DFT results

Q: What does r²SCAN+U+rVV10 give for Co2PuI8 (cobalt plutonium iodide) in #2?
A: The magnetization M is 0.91 μB/atom.

Task: estimate the r²SCAN result for PuO2(SO4) in #14.
Answer: magnetization M 0.25 μB/atom